DFT results

A complex of a vanadium atom occupying a Si lattice site and a Si vacancy in 4H-SiC [No. 186] (4H polytype, charge -1, spin 1, on the hexagonal site of Si and the quasi-cubic site of Si, about Cs symmetry, nucleus: Si with 4 C at 1.83 to 1.90 Å, 3.7 Å from the atom with the most spin, mean of 2 alike) was studied in DD-PBE0 on HSE06 geometries (remark: the isotropic part lacks core polarization), where its ²⁹Si isotropic hf coupling (Axx + Ayy + Azz)/3 equals 10.9 MHz and its ²⁹Si anisotropic HFCC A_aniso (A∥ = A_iso + 2A_aniso) equals 0.07 MHz.
A complex of substitutional Au and the Cr interstitial (Au(Si)–Cr(i)) in Si (charge -1, spin 2, about Cs symmetry, nucleus: Si with 4 Si at 2.36 Å, 6.08 Å from the atom with the most spin, mean of 2 alike) was studied in r2SCAN on HSE06 geometries (remark: sensitive to the k-mesh; the isotropic part lacks core polarization), where its ²⁹Si isotropic hf coupling (Axx + Ayy + Azz)/3 equals 4.84 MHz and its ²⁹Si anisotropic HFCC A_aniso (A∥ = A_iso + 2A_aniso) equals 0.67 MHz.
Within r2SCAN on HSE06 geometries, a complex of a Si-on-N antisite and a Ti atom occupying a Si lattice site (Si(N)–Ti(Si)) in β-Si3N4 (charge 0, spin 1/2, on the N site with 3 Si at a mean 1.73 Å, about Cs symmetry, nucleus: Si with 4 N at 1.71 to 1.75 Å, 3.48 Å from the atom with the most spin, mean of 2 alike) (remark: the isotropic part lacks core polarization) is found to have a ²⁹Si isotropic hf coupling (Axx + Ayy + Azz)/3 of -14.8 MHz and a ²⁹Si anisotropic HFCC A_aniso (A∥ = A_iso + 2A_aniso) of -0.89 MHz.
A complex of a N atom occupying an O lattice site and a Zr atom occupying a Si lattice site (N(O)–Zr(Si)) in alpha-quartz SiO2 (charge +2, spin 1/2, about C1 symmetry, nucleus: Si with 3 O at 1.58 to 1.69 Å and 1 N at 1.79 Å, 1.79 Å from the atom with the most spin) was studied in hybrid DFT (HSE06) (remark: the isotropic part lacks core polarization), where its ²⁹Si isotropic hf coupling (Axx + Ayy + Azz)/3 equals 14.7 MHz and its ²⁹Si anisotropic HFCC A_aniso (A∥ = A_iso + 2A_aniso) equals -1.63 MHz.
A Sn atom occupying a Hf lattice site (Sn(Hf)) in HfSiO4 [No. 141] (charge +1, spin 1/2, about C1 symmetry, nucleus: Si with 4 O at 1.60 to 1.66 Å, 1.66 Å from the atom with the most spin) was studied in PBEsol on HSE06 geometries (remark: the isotropic part lacks core polarization), where its ²⁹Si isotropic hf coupling (Axx + Ayy + Azz)/3 equals 14.9 MHz and its ²⁹Si anisotropic HFCC A_aniso (A∥ = A_iso + 2A_aniso) equals -0.63 MHz.
Within PBEsol on HSE06 geometries, a Mn atom occupying a Si lattice site (Mn(Si)) in Si2N2O [No. 36] (charge 0, spin 3/2, about C1 symmetry, nucleus: Si with 1 O at 1.62 Å and 3 N at 1.71 to 1.73 Å, 3.03 Å from the atom with the most spin) (remark: the isotropic part lacks core polarization) is found to have a ²⁹Si isotropic hf coupling (Axx + Ayy + Azz)/3 of -7.00 MHz and a ²⁹Si anisotropic HFCC A_aniso (A∥ = A_iso + 2A_aniso) of -0.93 MHz.